Simulation summary

cubic AlAs (aluminum arsenide) (F-43m, No. 216), perfect 0° (screw) dislocation, Burgers vector 1/2⟨110⟩, line along ⟨110⟩, core structure: glide set, reconstructed with a double period, dipole array with cores 20 Å apart by HSE06 on r²SCAN geometries (remark: not checked against measurements) => line energy (core and elastic parts) 0.826 eV/Å
bare, distorted (100) surface of cubic TaN, C atom (bonded to F and 2 C) of intact adsorbed hexafluorobutadiene, coverage 0.65 × 10¹⁴ cm⁻² by r²SCAN on r²SCAN+rVV10 geometries (remark: the thin slab distorts; the surface is metastable, as it has a lower form; at best metastable, as a reacted form is lower) => Bader charge of C (ground state) 0.59 e, Bader charge of C (with the core hole, counting its charge) -0.50 e, adsorbate's gain of Bader electrons with the core hole (which overstates the charge transfer) 0.89